ZrWS4 [P-6m2] by DFT-LDA (remark: doubtful) → density of states within about 0.2 eV of the Fermi level 0.201 states/eV per atom
indium monoantimonide, (111) in-plane biaxial strain of -1% by GGA-PBEsol → energy relative to the unstrained cell 2.272 meV/atom, mean in-plane stress, positive in tension -0.925 GPa
ordered Ga$_{0.2}$Al$_{0.8}$P [R3m, rhombohedral] by PET-OMat-S (machine-learned potential) → formation energy -0.6 eV per atom
WS2, sheet, on the lattice of WSe2 by rev-vdW-DF2 → ionization energy 5.7 eV
ordered Zr$_{0.25}$Ti$_{0.75}$O$_2$ [C222, orthorhombic], strained +3.6% in shear between [100] and [010] by GGA-PBEsol (remark: doubtful: the cells may differ in a second way, such as a distortion that only some of them made, so their differences needn't come from the stated change) → electron effective mass 0.69 electron masses
Al$_2$LuYO$_6$ [I$\bar{4}$2m, tetragonal] by GGA-PBE → calculated band gap 3.8 eV
V$_2$K$_3$RbF$_{12}$ [P$\bar{4}$m2, tetragonal] by PBE+U → magnetic moment 0.1 μB per atom
ZrTiSrBaO$_6$ [Pmmm, orthorhombic] by DFT-LDA → electron effective mass 0.57 electron masses
ZrMo3N4 [P-6m2], P3m1 order with 6% unlike pairs by PET-MAD-S 1.6 (machine-learned potential) → formation energy -0.7 eV per atom
Re$_2$SSe$_3$ [P$\bar{3}$m1, No. 164] by PBE+D3(BJ) → density of states within about 0.4 eV of the Fermi level 0.666 states/eV per atom, shear modulus (Hill average) 36.55 GPa, Young's modulus (Hill average) 89.04 GPa, elastic constant C11 140.0 GPa, elastic constant C12 -0.32 GPa, elastic constant C13 32.85 GPa
W$_2$Ta [Fmmm, orthorhombic], +2.4% uniaxial deformation along [001], cell otherwise fixed by EAM (force field) → energy relative to the unstrained cell 12.22 meV/atom, uniaxial stress, positive in tension 9.699 GPa
MgZnO2 [Pmc21] by GGA-PBE (remark: without LO-TO splitting) → highest zone-center phonon 531 cm⁻¹
ordered Al$_{1.5}$Ga$_{0.5}$S$_3$ [R3, rhombohedral], uniaxially strained by +0.75% along [0001] by WC → volume 18 Å³ per atom
PdTiGe [P4/nmm, tetragonal] by rev-vdW-DF2 → density of states within about 0.2 eV of the Fermi level 0.822 states/eV per atom
CuPt-ordered Ga2PAs [R3m], +2.25% biaxial strain in the (0001) plane by PET-MAD-S 1.6 (machine-learned potential) (remark: without LO-TO splitting) → highest zone-center phonon 339 cm⁻¹
SnHfSSe$_3$ [P3m1, trigonal], (0001) in-plane biaxial strain of +3% by PBE+D3(BJ) → volume 25 Å³ per atom
ordered W$_{0.25}$Mo$_{0.75}$N [P$\bar{6}$m2, hexagonal] by PET-OMAD-S (machine-learned potential) → formation energy -0.6 eV per atom
SrBeF$_4$ [Pmmn, orthorhombic] by RPBE → electron effective mass 0.56 electron masses
titanium(IV) oxide [P4$_2$/nmc, tetragonal] by PBE+U → calculated smallest direct gap 2.849 eV; vs expt.: TiO2 (anatase, I41/amd): smallest direct gap = 3.5 eV
ordered CdS$_{0.6}$Se$_{0.4}$ [R3m, rhombohedral] by r²SCAN → volume 27 Å³ per atom
GaNi$_2$La$_2$As [Imm2, orthorhombic], (001) in-plane biaxial strain of +0.5% by GGA-PBEsol → lattice constant a 4.108 Å, lattice constant b 4.143 Å, lattice constant c 14.41 Å, density 7.309 g/cm³, mean distance to the nearest neighbour 2.627 Å, shortest distance from Ga to its first shell of neighbours 2.401 Å
GeSb2SeTe3, sheet, +1% uniaxial strain along a shortest lattice vector, other dimensions held by HSE (remark: doubtful) → electron affinity 4.8 eV
boron antimonide [P$\bar{6}$m2, hexagonal] by DFT-LDA → volume 22 Å³ per atom
TiPbN$_2$ [P4/nmm, tetragonal] by PET-OMAD-S (machine-learned potential) → volume 14 Å³ per atom